Simulation summary

compound; case; method; remark; result
amorphous SnO2; C on O's site, mean over sites; DFT-r2SCAN; "the same calculation in HSE06 failed its lab check; a learned potential made the glass; only 1 of 6 sites gave a value"; "(+/2+) level relative to the valence band maximum 2.44 eV; (0/+) level relative to the valence band maximum 1.63 eV"
a-TiO2; thallium-for-titanium substitution (Tl_{Ti}), arithmetic mean over sites; DFT-r2SCAN; "the same calculation in HSE06 failed its lab check; a learned potential made the glass"; "(-/0) level relative to the valence band maximum 0.52 eV; (2-/-) level relative to the valence band maximum 2.49 eV; (3-/2-) level relative to the valence band maximum 1.61 eV; (3-/-) level relative to the valence band maximum 2.05 eV"
a-LaAlO3; nitrogen interstitial defect (N_{i}), arithmetic mean over sites; DFT-r2SCAN; "the same calculation in HSE06 failed its lab check; a learned potential made the glass"; (3-/0) level relative to the valence band maximum 2.13 eV
a-ZnSnO3; zirconium-for-tin substitution (Zr_{Sn}), arithmetic mean over sites; DFT-r2SCAN; "the same calculation in HSE06 failed its lab check; a learned potential made the glass"; (0/+) level relative to the valence band maximum -0.16 eV